Calculated properties

- silver thallium sulfide (AgTlS) [Pnma, No. 62], (010) surface plane, 6.5 Å film: MS0 (remark: doubtful: it includes the strain energy of another functional's geometry) surface energy 0.24 J/m²
- rhodium chromium sulfide (RhCr3S6) [R-3, No. 148]: HSE12s largest spin moment on one atom 2.999 μB
- Rb2PdI6 [I4/m], neutral I vacancy (5-fold site), 36-atom cell: rMGGAC net spin moment of the cell 1 μB, largest spin moment on one atom 0.442 μB
- chromium selenide bromide (CrSeBr) [P3m1, No. 156], V(Se)^{×} center, 27-atom cell, from the pure elements: r2SCAN (remark: doubtful: it includes the strain energy of another functional's geometry) defect formation energy 2.67 eV
- Au-Cu-Sn compound Au2Cu2Sn [P4/mbm, No. 127], (100) surface plane, 6.9 Å film: HSE06 computed band gap 0.00 eV
- Ag4SnSe5, (001) film, about 8 Å thick, with Pb for the outermost Sn: r2SCAN density of states within about 0.2 eV of the Fermi level 0.707 states/eV per atom
- Ta-Nb-Sn compound TaNb3Sn8 [P422, No. 89]: r2SCAN+rVV10 density of states within about 0.4 eV of the Fermi level 0.537 states/eV per atom, energy of mixing from TaSn2 and NbSn2 in the I4/mcm structure -0.770 meV/atom
- Ag-Al compound AgAl7 [R-3m, No. 166], (11-20) surface plane, 5.7 Å film: SOGGA (remark: doubtful: it includes the strain energy of another functional's geometry) surface energy 1.22 J/m²
- cadmium diphosphide (CdP2) [Pna21, No. 33], Mg(Cd) center, 1 in 8: r2SCAN substitution energy -0.84 eV
- Ti-Pt-In compound Ti2Pt9In [P4/mmm, No. 123]: PBEsol+DMFT largest lasting moment of a d shell in the paramagnet 0.000 μB, largest instantaneous moment of a d shell 1.548 μB
- Ge2Si3 [Imma], neutral Si interstitial, 50-atom cell, Ge-rich: r2SCAN+rVV10 (remark: doubtful) defect formation energy 4.34 eV
- francium sodium lithium telluride (Fr4NaLi3Te4) [I-42m, No. 121]: HSE06 density 5.276 g/cm³, mean distance to the nearest neighbour 3.245 Å, lattice constant a 7.311 Å, lattice constant c 17.03 Å, mean distance from Na to its 4 nearest neighbours 3.075 Å, mean distance from Li to its 4 nearest neighbours 2.955 Å
- Ag4Si2TeSe5 [Cm]: PBEsol energy of formation -0.17 eV per atom
- rubidium magnesium chromium hydride (Rb2MgCrH6) [P-3m1, No. 164]: LDA largest spin moment on one atom 1.759 μB
- zirconium gallium nitride (Zr10Ga6N) [P-31m, No. 162], N(Ga)^{×} center, 34-atom cell, from the pure elements: r2SCAN+D3(BJ) defect formation energy -0.16 eV
- sodium titanium nickel sulfide (Na2TiNi2S4) [C2/m, No. 12], (010) surface plane, 5.2 Å film: PBEsol net moment 0.25 μB per atom
- Ti2Pt3S5Se5 [P1], Ta substituting for Ti (next to 3 S and 3 Se), 1 in 4: rVV10 density of states within about 0.4 eV of the Fermi level 0.361 states/eV per atom
- Mo2 S2 Se1 Te1 [Cm, No. 8], freestanding sheet, 1 layer: rMGGAC (remark: doubtful) ionization potential 5.98 eV
- LaPd4Ge2 [P42/mnm]: PET-OMat-S (machine-learned potential) shear modulus (Hill average) 41.84 GPa, Young's modulus (Hill average) 112.5 GPa, elastic constant C11 155.6 GPa, elastic constant C12 94.79 GPa, elastic constant C13 105.9 GPa, elastic constant C33 168.5 GPa
- Pt-Ag compound Pt2Ag3, (110)-oriented film, about 9 Å thick ({210} on the underlying cubic axes): HSE06 density of states within about 0.2 eV of the Fermi level 0.399 states/eV per atom
- Sc-Ru-Ir compound Sc3Ru2Ir [P-3m1, No. 164], (10-10) surface plane, 11.7 Å film: PBEsol work function 3.79 eV
- CaY2Au2CuIn3 [Cm], Pd substituting for Au, 1 in 6: HSE06 density of states within about 0.4 eV of the Fermi level 0.413 states/eV per atom
- strontium aluminum molybdenum oxide (Sr3Al2MoO9) [P-3m1, No. 164], V(Sr)^{×} center (site 2 of 2), 45-atom cell: TM net spin moment of the cell 2 μB, largest spin moment on one atom 0.274 μB
- thorium tetrachloride (ThCl4) [I41/a, No. 88]: HSE06 computed band gap 5.42 eV
- Zr-Ru-Sn compound ZrRu2Sn [P4/mmm, No. 123]: HSE06 computed gap between filled and empty levels 0.041 eV
- cobalt phosphide (Co7P4) [P-6m2, No. 187]: PBEsol density of states within about 0.4 eV of the Fermi level 1.008 states/eV per atom, spin polarisation near the Fermi level -25.10 %, largest spin moment on one atom 0.844 μB
- red lead (Pb3O4) [P21/c, No. 14]: mBJ mean electron mass 1.03 electron masses
- La-Rh-Zn compound La2Rh3Zn [R-3m, No. 166], In(Zn) center, 1 in 4: LDA density of states within about 0.4 eV of the Fermi level 0.488 states/eV per atom
- Br1 Cs2 I3 Sn1 [Immm, No. 71], V(I)^{×} center (2-fold site), 35-atom cell: LDA (remark: doubtful: a label or description may not fit the structure that was computed) computed widest gap near the Fermi level 1.104 eV, computed gap between filled and empty levels 0.000 eV
- Al3 Ga5 S4 Se4 [P3m1, No. 156]: GW (G0W0 from r2SCAN) computed widest gap near the Fermi level 1.927 eV, computed gap between filled and empty levels 1.927 eV
- At1 Ca1 H1 O1 (010) [C2/m, No. 12], 8.3 Å film: PBEsol ionization potential 5.62 eV
- Sc-Zn compound Sc2Zn [Pnma, No. 62], (100) surface plane, 6.1 Å film: r2SCAN surface energy 1.60 J/m²